Within DFT (LDA), Os3RuSe8 (space group R-3) (remark: doubtful: it includes the strain energy of another functional's geometry) is found to have an energy of mixing from RuSe2 and OsSe2 in the Pa-3 structure of -0.905 meV/atom.